DFT results

crystal & symmetry & case & functional & volume per atom [Å3/atom] \\
\hline
ordered Ba$_{0.5}$Sr$_{0.5}$ZrO$_3$ & P4/mmm & pressure: 12 GPa & DFT (LDA) & 13.3 \\